Simulation summary

Crystal; Space group; Method; Remark; Result
AgCs6CuO2; P-6m2; HSE; doubtful: the differences between the cells may be largely numerical noise or rounding; calculated direct gap Eg,dir 2.308 eV
ordered Cd0.5Hg0.5S; R-3m; GGA-PBE; -; "electronic density of states near the Fermi level (within about 0.2 eV) 0.262 states/eV per atom; Fermi velocity averaged over the Fermi surface 4.125 10⁵ m/s"
ordered Sn0.25Ge0.625Si0.125; P3m1; PET-OMat-S (machine-learned potential); -; volume per atom 26.5 Å³ per atom
CaCl2Na4Te2; I4/mmm; GGA-PBE; -; "volumetric mass density 2.951 g/cm^3; average distance from each atom to its closest neighbor 2.841 Å; lattice parameter along the a axis 6.152 Å; lattice parameter c 13.62 Å; mean Ca-site bond distance (CN = 6) 3.027 Å"